Calculated properties

Task: estimate the r²SCAN result for Ru5Rh [Cm].
Answer: absorption cross section per unit volume of a small sphere in water from 400 to 700 nm 5.4 μm²/μm³ and absorption cross section per unit volume of a small sphere in water from 700 to 1350 nm 2.6 μm²/μm³

Task: estimate the r²SCAN result for GaPt3Ca2 [R-3m, #166].
Answer: average Bader volume per Ca atom 12.8 Å³, average Bader volume per Pt atom 23.6 Å³ and average Bader volume per Ga atom 14.5 Å³